Computed values

Q: What does HSE06 on r2SCAN geometries give for an extra Ni atom in amorphous InGaZnO4 (charge +3, Fermi level at mid-gap, mean over cells' lowest sites) (remark: not checked against measurements; a learned potential made the glass)?
A: The solution energy relative to an isolated Ni atom is -5.53 eV.

Task: estimate the PBEsol on HSE06 geometries result for the germanium-titanium pair (Ge_Al–Ti_Al) in wurtzite AlN (P63mc, #186) (charge -1, spin 1/2, about Cs symmetry, nucleus: Al with 4 N at 1.83 to 1.91 Å, 3.29 Å from the atom with the most spin, mean of 2 alike) (remark: the isotropic part lacks core polarization).
Answer: ²⁷Al isotropic hyperfine coupling constant 8.93 MHz and ²⁷Al anisotropic hyperfine constant b (A∥ = a + 2b) 0.73 MHz

Q: What does r2SCAN give for a regular bond between Si and O near the interface of monoclinic HfO2(001) on non-crystalline SiO2 (0.6 Å into the amorphous SiO2 from interface 1, total charge 0, reaction: Si-O + NH3 → Si-NH2 + H-O) (remark: one path at one site in one model; the bonds that change differ from those named; more than one step, with one saddle converged; only H's modes are counted, with one too many at the saddle; not checked against measurements)?
A: The zero-point energy contribution to the forward reaction barrier for hydrogen (¹H) is -0.104 eV, the change in forward barrier height due to zero-point energy, deuterated is -0.074 eV, the zero-point energy correction to the reverse barrier for hydrogen is -0.066 eV, the zero-point vibrational energy correction to the reverse activation barrier, deuterium isotope is -0.046 eV, the reaction-energy shift from zero-point motion for ¹H is -0.038 eV and the zero-point energy contribution to ΔE of reaction, with deuterium is -0.027 eV.

Task: estimate the LAK with a full core hole on r2SCAN geometries result for an O atom (neighbours In at 2.05 Å (which has 4 O), In at 2.09 Å (5 O), In at 2.10 Å (6 O); 2.91 Å from the defect) at an O vacancy (charge 0; the missing O was bonded to 4 In; nearest metals In at 1.9 Å, In at 2.1 Å, In at 2.3 Å, In at 2.8 Å and In at 3.9 Å) in amorphous In2O3 (1 eV broadening, energy scale calibrated to ZnO's measured peak) (remark: not checked against measurements; a learned potential made the glass; the structure isn't a minimum in HSE06; it may ionize in a larger cell).
Answer: σ_peak (O K-edge absorption, 1st of 2 peaks) 0.84 Mb and X-ray absorption cross-section σ at the 2nd of 2 O K-edge peaks 0.67 Mb

Q: What does B3LYP-D4/C-PCM with no outer waters give for aqueous [Ag(C2H2N3)2]⁻ (linear, singlet, ligand bound by 2 ring N; ligand, in any protonation state: 1,2,4-triazole)?
A: The vibrational ZPE is 254.8 kJ/mol and the CN(Ag) is 2.

Q: What does HSE06 ΔSCF on r2SCAN+rVV10 geometries give for a surface Zr atom (bonded to 6 O, and to F of the adsorbate; 0.9 Å below the adsorbate-free surface's top heavy atom; one of 3 alike) beside reacted SF4 (split into F3S (on O and Zr) and F (on Zr)) on pristine monoclinic ZrO2(-111) (surface coverage 0.75 nm⁻²) (remark: its lab check passed, but had no case like this; its calibration, in a metal, may not carry over; other products may be lower; less sure for a transition metal in a compound)?
A: The EB(Zr 3d5/2) (adsorbate-free surface E_vac = 0, calibrated to one experimental line) is 186.85 eV.

Q: What does HSE06 on r2SCAN geometries give for an O atom (bonded to 4 In; to 3 In without the defect; 2.83 Å from the defect) at an O vacancy (charge 0; the missing O was bonded to 3 In and 1 Ga; nearest metals In at 1.5 Å, In at 2.4 Å, Ga at 2.5 Å, In at 2.6 Å and In at 2.8 Å) in In-Ga-O in the amorphous phase (In:Ga at. ratio 3:1) (remark: such values missed their lab check; a learned potential made the glass; it may ionize in a larger cell; includes a lasting rearrangement of the glass)?
A: The ¹⁷O QCC (C_Q) is 2.62 MHz.

Q: What does harmonic transition-state theory on r2SCAN+rVV10//rev-vdW-DF2 give for the SiH3Cl* → SiH3* + Cl* step on a CoSi(100) slab with Co/Si termination and 1.3 iPr-amd per nm² already adsorbed (1.56 nm² cell, iPr-amd: N,N'-diisopropylacetamidinate) (remark: the same calculation in rev-vdW-DF2 missed its lab check on clean surfaces' barriers; the barrier may be too high, as the path starts above the reactants' lowest state; the slab's lower magnetic state isn't used)?
A: The log10 of the reverse rate constant in s⁻¹ at 300 °C, per site at unit coverages is 4.8 and the log10 of the probability of reaction per impinging gas molecule at 300 °C, provided the layer does not block it is 0.0.

Task: estimate the r2SCAN result for an O atom (bonded to 2 In and 1 Zn; to 2 In, 1 Ga and 1 Zn without the defect; 2.95 Å from the defect) at an O vacancy with one H 2.1 Å away (charge -1; as H on metal; the missing O was bonded to 2 In, 1 Ga and 1 Zn; the metals nearest to the vacant site are In at 1.3 Å, In at 2.1 Å, Ga at 2.3 Å, Zn at 2.7 Å and Ga at 3.4 Å) in amorphous InGaZnO4 (cooled at 3 K/ps) (remark: such values missed their lab check; a learned potential made the glass; metals trap two of the electrons, and in HSE06 such forms are almost never as stable as charge +1).
Answer: ¹⁷O QCC (C_Q) -2.90 MHz and quadrupole asymmetry parameter η 0.67

Task: estimate the RPBE on r2SCAN+rVV10 geometries result for a wurtzite Al0.67Sc0.33N(0001) film sandwiched between two Mo(110) electrodes under short-circuit boundary conditions (8 cation planes thick, ordered alloy with zigzag chains of the rarer cation, bcc Mo strained to fit the film, abrupt single-domain model, with 1/3 N added for each outermost cation at its top interface, polarized away from the top interface) (remark: not checked against measurements; an electrode reconstructed; includes any change in the interface's reconstruction).
Answer: ΔE vs. the stoichiometric interface (ref. N2, 0 K, uncorrected) -0.16 eV per N added

Task: estimate the harmonic transition-state theory on RPBE//rev-vdW-DF2 result for the Al(CH3)F2* fragmentation step giving AlF2* + CH3* on a RuAl(110) slab with an Al/Ru mixed termination.
Answer: log10 of the rate constant of the forward reaction in s⁻¹ at 200 °C 12.2, log10 of the rate constant of the forward reaction in s⁻¹ at 300 °C 12.3, log10 of the rate constant of the forward reaction in s⁻¹ at 400 °C 12.3, log10 of the reverse rate constant in s⁻¹ at 300 °C, per site at unit coverages 11.9 and log10 of the probability of reaction per surface impingement from the gas at 300 °C 0.0

Q: What does HSE06 give for the lithium-phosphorus pair (Li_Ga–P_N) in wurtzite GaN (P63mc, #186) (charge +1, spin 1/2, about C1 symmetry, nucleus: Ga with 3 N at 1.88 to 1.90 Å, 2.94 Å from the atom with the most spin) (remark: this charge is never the stable one; the isotropic part lacks core polarization)?
A: The ⁶⁹Ga principal hyperfine coupling constant (smallest in magnitude) is 8.10 MHz, the ⁶⁹Ga principal hyperfine coupling constant (second largest in magnitude) is -13.2 MHz and the largest-magnitude principal value of the ⁶⁹Ga hyperfine tensor is -13.3 MHz.

Task: estimate the rev-vdW-DF2 result for the band of the Al-O stretch of O bonded to two Al and Hf (mixed with the Hf-O stretch of O bonded to two Al and Hf; one mode per cell) at the reacting site before the step O-H* + O-Hf(OH)3* → (O)2Hf(OH)2* + H2O (earlier: HfCl4 binds at O-H and loses Cl as HCl, then H2O replaces the grafted group's Cl with OH, releasing HCl (three times)) on hydroxylated (0001) surface of α-Al2O3 at a bridging OH coverage of 15.3 nm⁻² (simulation cell of 1.4 nm²) (remark: such values missed their lab check in r2SCAN+rVV10).
Answer: harmonic wavenumber 762 cm-1

Q: What does HSE06 give for O on C's site next to a vacancy of C in 4H-SiC (P63mc) (on the hexagonal site of C and the quasi-cubic site of C, net spin 0 μB at charge 0 and 1 μB at charge -1, in a metastable form at charge 0) (remark: such values missed their lab check)?
A: The free-to-bound emission linewidth at 0 K (hole capture in charge state -1) is 0.37 eV.

Q: What does B3LYP-D4/C-PCM give for the second transition state in the aqueous cleavage of the Si-H bond of Si(SiH3)2(OH)-H (a cluster model of silicon) by NH2O⁻ (3 further explicit waters, etchant at 1 mol/L, associative path; at this point: Si-H breaks and 2 H transfers)?
A: The silicon–hydrogen separation along the bond to the leaving group is 2.202 Å and the magnitude of the unstable-mode frequency is 1215 cm-1.

Task: estimate the r2SCAN+rVV10 result for the band of the skeletal bend at CH bonded to two C and Rh (the 2nd highest in wavenumber of 3 such; 2 modes per cell) at the reacting site after the step RuCp2 → Ru(C5H5)* + C5H5* on bare Rh(111) (1.0 nm² cell) (remark: not checked against measurements; the product may have lower forms).
Answer: IR intensity per cell with the field normal to the surface 0.0 km/mol

Task: estimate the rev-vdW-DF2 result for the band of the antisymmetric C-H stretch of CH2 bonded to C and Si (mixed with the antisymmetric C-H stretch of CH2 bonded to two C; one mode per cell) at the reacting site after the step O-H* + O-Si(nPr)Cl2* → (O)2Si(nPr)Cl* + HCl (earlier: Si(nPr)Cl3 binds at O-H and loses Cl as HCl) on a-SiO2 (4.1 OH/nm²) (simulation cell of 1.5 nm²) (remark: one small patch, and a learned potential made the glass; the product may have lower forms).
Answer: average bond length for the stretching mode 1.107 Å

Q: What does LAK on r2SCAN geometries give for a Zn atom (bonded to 4 O; 3.81 Å from the defect) (the higher in coupling of 2 such) at an O vacancy (charge 0; the missing O was bonded to 2 Ga and 1 Zn; nearest metals Ga at 1.4 Å, Ga at 1.7 Å, Zn at 2.1 Å, Ga at 3.5 Å and Ga at 3.8 Å) in Ga-Zn-O in the amorphous phase (Ga:Zn at. ratio 2:1) (remark: such values missed their lab check; a learned potential made the glass)?
A: The ⁶⁷Zn quadrupole coupling constant (C_Q) is 47.5 MHz.

Task: estimate the HSE06 result for Cu on Al's site in rhombohedral LaAlO3 (R-3c) (net spin 2 μB at charge 0 and 1 μB at charge -1) (remark: such energies were too low in their lab check).
Answer: photon energy of vertical emission on electron capture at charge 0, if radiative 2.45 eV, vertical photoionization energy for electron emission from charge state -1 4.55 eV, Eem^vert (h⁺ capture, initial q = -1) 0.91 eV and E_opt (vertical), hole photoionization to the valence band from charge 0 3.02 eV

Q: What does r2SCAN+rVV10//rev-vdW-DF2 give for the reaction SiN(CH2CH(CH3)(O))(CH3)2* → dmap* + Si* on Ni(111) (dmap: 1-dimethylamino-2-propoxide) (remark: the same calculation in rev-vdW-DF2 missed its lab check)?
A: The energy barrier for the surface reaction from the adsorbed initial state is 0.44 eV.

Task: estimate the optB88-vdW//rev-vdW-DF2 result for SiH2I adsorbed on Si-terminated tetragonal WSi2(112) precovered with 4.8 CH3 per nm² (1.24 nm² cell) (remark: the same calculation in rev-vdW-DF2 missed its lab check on clean surfaces; the surface itself rearranges; an adsorbed state may be short-lived).
Answer: ΔΔE_ads vs. clean surface (positive = weaker binding) 0.60 eV

Task: estimate the r2SCAN + T-matrix and Boltzmann transport result for bromine on the oxygen site in wurtzite ZnO (P63mc, #186) (charge state +1, free-carrier scattering neglected, defect concentration 1 × 10²⁰ cm⁻³, directionally averaged) (remark: this method missed its lab check on dopants that give free carriers; the defect's scattering is probably a little low).
Answer: κL reduction at 300 K 37 % and 300 K thermal resistivity rise due to defects 12 m K/kW

Q: What does HSE06 give for interstitial O in a non-crystalline In-Ga-Zn mixed oxide (In:Ga:Zn = 10:1:1 by moles of metal) (site where the 0 charge state forms a peroxide anion, each O coordinated to two In, at 2.17 and 2.21 Å for one O and 2.16 and 2.24 Å for the other) (remark: a learned potential made the glass; not checked against measurements, and a related check on crystals missed; one site in one model; includes a lasting rearrangement of the glass)?
A: The (0/-2) charge transition level above the VBM is 1.79 eV.

Task: estimate the r2SCAN+rVV10 result for a freestanding HfO2 thin film with (111) orientation and 5 cation layers derived from the R3 bulk structure (indexed on a 5.1 × 5.1 × 5.1 Å cell, 1 HF adsorbed on each face per 44 Å² cell, faces labelled by the as-cut polarization) (remark: not checked against measurements; the film left that phase as it relaxed, and what it became depends on the search).
Answer: average Bader charge on the cations of cation plane 1, counting from the surface with positive polarization charge 2.67 e, average Bader charge on the cations of cation plane 2, counting from the surface with positive polarization charge 2.68 e, average Bader charge on the cations of cation plane 3, counting from the surface with positive polarization charge 2.68 e, average Bader charge on the cations of cation plane 4, counting from the surface with positive polarization charge 2.68 e and average Bader charge on the cations of cation plane 5, counting from the surface with positive polarization charge 2.67 e